r²SCAN+U+rVV10 predicts that KAg2MnCl6 (P1) has a volume of 24.4 Å³ per atom.